DFT results

formula & space group & case & method & remark & Eem^vert (e⁻ capture, initial q = +2) [eV] & vertical photoionisation energy for electron release from charge state +1 [eV] & vertical transition energy for radiative hole capture, initial charge state +1 [eV] & vertical optical ionization energy, hole to the valence band, initial charge state +2 [eV] \\
\hline
4H-silicon carbide & No. 186 & Mo_{i}, net spin 2 μB at charge +2 and 1 μB at charge +1 & HISS & the spin is unsure; such values missed their lab check & 2.16 & 2.83 & 0.85 & 1.52 \\